Calculated properties

1. HfTi2B6 [P6/mmm, #191]: r²SCAN ΔEf -1.08 eV/atom
2. Bi4S4Br2ICl [Fmm2]: SCAN+rVV10 ΔEf -0.58 eV/atom